Calculated properties

Formula  Case  Functional  Remark  Result
a-Zr0.9Ti0.1O2 deposited on GaN  -  r2SCAN  a learned potential made the glass  density of the dielectric 5.157 g/cm³; optical permittivity of the dielectric 4.598
monolayer WSSe (Se side down) on TaN(100)  -  r2SCAN+rVV10 with HSE06 band edges  this method failed a lab check: a barrier's change between two contacts, against spectra  barrier height Φ_Bn 0.433 eV; barrier height Φ_Bp 1.497 eV
orthorhombic YGe3(010)/rhombohedral MoS2(0001) junction  -  r2SCAN+rVV10  -  shortest interatomic distance across the interface 2.79 Å; interface dipole Δ -2.02 eV
Ni3Sn4 contact to SiGe(110)  -  r2SCAN with HSE06 band edges  this method failed its lab check  barrier height Φ_Bn 0.70 eV; barrier height Φ_Bp 0.34 eV
cubic AlP(110)/monoclinic GdTaO4(001) junction  -  r2SCAN+rVV10  -  work of separation 1.14 J/m^2; shortest interatomic distance across the interface 1.78 Å; interface dipole Δ 1.06 eV
Zn substituting for Ga or In at the In0.25Ga0.75As/GaAs(001) interface  impurity sheet density 0.78×10¹⁴ cm⁻²  r2SCAN  -  E(solute at interface) − E(solute in bulk GaAs) -0.10 eV; E(solute at interface) − E(solute in bulk In0.25Ga0.75As) 0.04 eV
C2/c Ta2O5(100) on Pna21 MgSiN2(010)  -  r2SCAN+rVV10 with HSE06 band edges  -  VBO (Ta2O5 − MgSiN2) -0.60 eV; CBO (Ta2O5 − MgSiN2) -1.50 eV
orthorhombic CaSnO3(001)/cubic Pr2O3(110) junction  -  r2SCAN+rVV10  -  work of separation 1.95 J/m^2; shortest interatomic distance across the interface 2.06 Å; interface dipole Δ 1.80 eV
cubic BaSe(100)/trigonal Si3N4(10-10) junction  -  r2SCAN+rVV10  -  work of separation 1.58 J/m^2; shortest interatomic distance across the interface 2.23 Å; interface dipole Δ -0.94 eV
FeB4 on GaN(0001)  -  r2SCAN with HSE06 band edges  this method failed its lab check  barrier height Φ_Bn 1.05 eV; barrier height Φ_Bp 2.10 eV
ZrNi contact to Ga2AsSb(001)  -  r2SCAN  -  specific interface energy γ_i -0.06 J/m^2
P63/mmc Sc2O2S(0001) on Pnma MoO3(100)  -  r2SCAN+rVV10 with HSE06 band edges  -  VBO (Sc2O2S − MoO3) 2.62 eV; CBO (Sc2O2S − MoO3) 2.66 eV
cubic CeO2(111)/orthorhombic BaZnOS(001) junction  -  r2SCAN+rVV10  -  work of separation 0.50 J/m^2; shortest interatomic distance across the interface 2.05 Å; interface dipole Δ 0.09 eV
cubic YRh2(110) on cubic CdTe(110)  -  r2SCAN+rVV10 with HSE06 band edges  this method failed a lab check: a barrier's change between two metals on one substrate  barrier height Φ_Bn 0.27 eV; barrier height Φ_Bp 1.02 eV
a-Hf0.7Mg0.3O1.7 deposited on 4H-SiC  -  r2SCAN with hybrid band edges  a learned potential made the glass  hole tunneling barrier 2.07 eV
Ni3B contact to α-Ga2O3(0001)  -  r2SCAN  -  specific interface energy γ_i 1.76 J/m^2